Computed values

r2SCAN+U+rVV10 predicts that CoAl<sub>2</sub>Br<sub>8</sub> in C2/m has a magnetic moment of 0.0 μB per atom.